Computed values

Within DFT-r2SCAN, tetragonal lanthanum cadmium oxide LaCdO (P4/nmm, No. 129) is found to have a ΔH_f of -2.16 eV per atom.
rhombohedral strontium calcium magnesium oxide Sr8Ca18MgO27 (R-3m, No. 166) was studied in DFT-r2SCAN, where its ΔH_f equals -3.09 eV per atom.
Within DFT-r2SCAN, triclinic In28Ga3BO48 (P-1, No. 2) is found to have a ΔH_f of -1.83 eV per atom.
Within DFT-r2SCAN, monoclinic TiOF (P2_1/c, No. 14) is found to have a ΔH_f of -3.37 eV per atom.
Within PBE0, triclinic yttrium rhodium fluoride Y11RhF36 (P1, No. 1) is found to have a ΔH_f of -4.05 eV per atom.
Within DFT-r2SCAN, Sc12ZrAl3 (P-6m2) is found to have a ΔH_f of -0.18 eV per atom.
Within r2SCAN+D4, trigonal Bi7ZrGe8Te20 (P3m1, No. 156) is found to have a ΔH_f of -0.19 eV per atom.
Sr2Mg(BO3)2 (C2/m) was studied in r2SCAN+rVV10, where its ΔH_f equals -3.11 eV per atom.
Within DFT-r2SCAN, rhombohedral intermetallic Ta2V3Ru (R-3m, No. 166) is found to have a ΔH_f of -0.32 eV per atom.
Within r2SCAN+D4, monoclinic Bi3SbSe6 (P2_1/m, No. 11) is found to have a ΔH_f of -0.38 eV per atom.
Within DFT-r2SCAN, triclinic zinc hafnium titanium oxide Zn15Hf16TiO48 (P1, No. 1) is found to have a ΔH_f of -2.88 eV per atom.
HfNb4Sb4 (I4/m) was studied in DFT-PBEsol, where its ΔH_f equals -0.36 eV per atom.
Within DFT-PBEsol, orthorhombic iron cobalt silicide FeCoSi (Pnma, No. 62) is found to have a ΔH_f of -0.45 eV per atom.
triclinic ReCu3Si8P12 (P1, No. 1) was studied in DFT-r2SCAN, where its ΔH_f equals -0.18 eV per atom.
Within rev-vdW-DF2, TbTeBr (Pmmn) is found to have a ΔH_f of -1.61 eV per atom.
trigonal InSbSe (P-3m1, No. 164) was studied in r2SCAN+rVV10, where its ΔH_f equals -0.41 eV per atom.
orthorhombic strontium magnesium germanide SrMg5Ge2 (Immm, No. 71) was studied in DFT (LDA), where its ΔH_f equals -0.32 eV per atom.
Within HSEsol, CaSiP2 (P41212) is found to have a ΔH_f of -0.77 eV per atom.
Within DFT-r2SCAN, trigonal iron gallium silicide Fe3GaSi2 (P-3m1, No. 164) is found to have a ΔH_f of -0.12 eV per atom.
Within DFT-r2SCAN, orthorhombic intermetallic Hf4Mn2In5 (Pbam, No. 55) is found to have a ΔH_f of -0.15 eV per atom.
Within DFT-r2SCAN, triclinic tantalum niobium thallium carbide Ta7Nb8TlC16 (P-1, No. 2) is found to have a ΔH_f of -0.42 eV per atom.
Within DFT-r2SCAN, orthorhombic intermetallic SmRhBi (Pnma, No. 62) is found to have a ΔH_f of -0.83 eV per atom.
orthorhombic cerium zirconium oxide Ce5Zr3O16 (C222, No. 21) was studied in r2SCAN+rVV10, where its ΔH_f equals -3.74 eV per atom.
trigonal GeAs4Te7 (P-3m1, No. 164) was studied in r2SCAN+rVV10, where its ΔH_f equals 0.00 eV per atom.
Ni6ZnGa8 (R-3) was studied in DFT-r2SCAN, where its ΔH_f equals -0.40 eV per atom.
Within revTPSS, tetragonal yttrium silicide YSi3 (I4/mmm, No. 139) is found to have a ΔH_f of -0.50 eV per atom.
Within DFT-r2SCAN, tetragonal scandium titanium nitride ScTi4N4 (I4/m, No. 87) is found to have a ΔH_f of -1.82 eV per atom.
Within r2SCAN+rVV10, monoclinic silver tin osmium selenide Ag32Sn7OsSe32 (Cm, No. 8) is found to have a ΔH_f of -0.17 eV per atom.
Cu2HfIn (P63/mmc) was studied in DFT-r2SCAN, where its ΔH_f equals -0.22 eV per atom.
rhombohedral rubidium palladium silicide Rb6PdSi2 (R-3m, No. 166) was studied in DFT-r2SCAN, where its ΔH_f equals 0.10 eV per atom.
Within r2SCAN+rVV10, hexagonal Mg(SH)Cl (P6_3mc, No. 186) is found to have a ΔH_f of -1.29 eV per atom.
Within DFT-r2SCAN, monoclinic Cs3Eu4AgMo8O32 (C2, No. 5) is found to have a ΔH_f of -2.40 eV per atom.